Simulation summary

We ran r2SCAN+D3(BJ) on ordered SnTe1.5S0.5 (Cm) (+3% biaxial strain in the (010) plane) (remark: doubtful) and found that its total energy per atom referenced to zero strain is 7.677 meV per atom.

We ran GFN1-xTB (tight binding) on ordered Ge0.75Si0.25 (R-3m) (+2% biaxial strain in the (0001) plane) and found that its total energy per atom referenced to zero strain is 8.148 meV per atom and its mean in-plane stress σ_∥ (positive = tensile) is 2.671 GPa.

When ScB2N3 (Cm) (+0.5% biaxial strain in the (001) plane) is calculated with DFT-PBE, the total energy per atom referenced to zero strain is 0.380 meV per atom and the mean in-plane stress σ_∥ (positive = tensile) is 1.669 GPa.

We ran rigid-ion Morse (force field) on SrCaTiSnO6 (I-4) (-1.5% biaxial strain in the (100) plane) and found that its total energy per atom referenced to zero strain is 5.839 meV per atom and its mean in-plane stress σ_∥ (positive = tensile) is -5.180 GPa.